First-principles data

r²SCAN+U+rVV10 predicts that MnCu2Br6 (C2/c) has an E_above_hull of 75 meV atom⁻¹ and a density of 4.85 g/cm^3.